* monoclinic CdSO4 (cadmium sulfate) (No. 15): HSE06 calculated E_gap 4.9 eV
* MnFeCo3PtNi2 (P2/m), +1.2% biaxial strain in the (001) plane: HSE06 calculated E_gap 0.0 eV
* rhombohedral ScInS2 (No. 160): HSE06 lattice constant a 3.733 Å, length of lattice vector c 22.62 Å, ρ_calc 4.085 g/cc, ⟨dNN⟩ 2.722 Å
* LuTaSe4 (P2/c), +1.8% shear strain between [001] and [010]: HSE06 calculated min. direct gap 1.236 eV, reciprocal of the direction-averaged inverse hole effective mass 0.328 mₑ